First-principles data

| Compound | Case | Theory | Remark | Mean initial-state O 1s binding-energy shift (relative to the same atoms without the defect) [eV] |
|---|---|---|---|---|
| InGaZnO₄ (amorphous, quench rate = 270 K/ps) | 12 non-hydroxyl O atoms (those within 4 Å of the defect) at interstitial H (charge -1; as a hydroxyl; nearest metals Zn at 2.5 Å, In at 2.7 Å, Ga at 2.9 Å, In at 3.0 Å and In at 3.0 Å) | r2SCAN meta-GGA | not checked against measurements; a learned potential made the glass; it may ionize in a larger cell; metals trap two of the electrons, and in HSE06 such forms are almost never as stable as charge +1; without the cell's charged background, about 0.2 eV higher per unit of positive charge | -0.08 |